The (11-20) surface of L11 NiCu (R-3m) (6.2 Å film) was studied in DFT-PBEsol, where its average nearest-neighbor distance equals 2.394 angstrom, its separation of the film's two opposite outermost atomic planes equals 4.919 angstrom and its shortest nearest-neighbor distance equals 2.336 angstrom.
the (100) Hg₅Se₂Te₃ surface (C2, #5) (15.4 Å film) was studied in DFT-PBE, where its average nearest-neighbor distance equals 2.670 angstrom, its separation of the film's two opposite outermost atomic planes equals 14.91 angstrom and its shortest nearest-neighbor distance equals 2.457 angstrom.
the (110) RuRhGa₂ surface (Fm-3m, #225) (4.2 Å film) was studied in DFT-PBEsol, where its average nearest-neighbor distance equals 2.584 angstrom, its separation of the film's two opposite outermost atomic planes equals 2.317 angstrom and its shortest nearest-neighbor distance equals 2.575 angstrom.
Within DFT-PBE, the (010) In₃Ga₂As₅ surface (Cm, #8) (6.4 Å film) is found to have an average nearest-neighbor distance of 2.559 angstrom, a separation of the film's two opposite outermost atomic planes of 4.920 angstrom and a shortest nearest-neighbor distance of 2.464 angstrom.